Computed values

Within DFT-HSE06, B substituting for C adjacent to F substituting for C (B(C)–F(C)) in 4H-carborundum (4H polytype, charge +1, spin 1/2, on the quasi-cubic site of C and the quasi-cubic site of C, about C1 symmetry, nucleus: B with 4 Si at 1.87 to 1.96 Å, part of the defect, 4.9 Å from the atom with the most spin) (remark: this charge is never the stable one) is found to have a ¹¹B nuclear quadrupole coupling eQV_zz/h of 0.57 MHz, an electric field gradient asymmetry parameter of 0.77, a spin-up minus spin-down electron count in the atom's Voronoi cell of 0.013 electrons and a p-orbital spin population in the atom's PAW sphere of 0.007 electrons.

Within DFT-HSE06, a B vacancy (V(B)) in hexagonal boron nitride (at the measured lattice, charge -1, spin 1, about D3h symmetry, nucleus: B with 3 N at 1.43 to 1.45 Å, 3.81 Å from the atom with the most spin, mean of 3 alike) is found to have a ¹¹B nuclear quadrupole coupling eQV_zz/h of 3.69 MHz, an electric field gradient asymmetry parameter of 0.10, a spin-up minus spin-down electron count in the atom's Voronoi cell of -0.002 electrons and a p-orbital spin population in the atom's PAW sphere of -0.001 electrons.

Substitutional B adjacent to the vacancy (B(Si)–V(Si)) in c-elemental silicon (charge 0, spin 1/2, about Cs symmetry, nucleus: B with 3 Si at 2.03 to 2.04 Å, part of the defect, 4.37 Å from the atom with the most spin) was studied in r2SCAN on HSE06 geometries, where its ¹¹B nuclear quadrupole coupling eQV_zz/h equals 4.03 MHz and its spin-up minus spin-down electron count in the atom's Voronoi cell equals 0.006 electrons.

Within DFT-HSE06, B substituting for Si adjacent to Ga substituting for Si (B(Si)–Ga(Si)) in α-quartz silicon dioxide (No. 154) (charge -1, spin 1/2, about C1 symmetry, nucleus: B with 4 O at 1.43 to 1.53 Å, part of the defect, 1.53 Å from the atom with the most spin) is found to have a ¹¹B nuclear quadrupole coupling eQV_zz/h of 0.98 MHz, an electric field gradient asymmetry parameter of 0.32, a spin-up minus spin-down electron count in the atom's Voronoi cell of -0.014 electrons, a local s-channel spin population (PAW-sphere projection) of -0.004 electrons and a p-orbital spin population in the atom's PAW sphere of -0.013 electrons.

B on Ga's site next to a vacancy of Ga in wurtzite GaN (P63mc) (charge 0, spin 3/2, about C1 symmetry, nucleus: B with 4 N at 1.60 to 1.66 Å, part of the defect, 1.6 Å from the atom with the most spin) was studied in DFT-HSE06, where its ¹¹B nuclear quadrupole coupling eQV_zz/h equals -0.21 MHz, its electric field gradient asymmetry parameter equals 0.43, its spin-up minus spin-down electron count in the atom's Voronoi cell equals -0.012 electrons, its local s-channel spin population (PAW-sphere projection) equals -0.005 electrons and its p-orbital spin population in the atom's PAW sphere equals -0.015 electrons.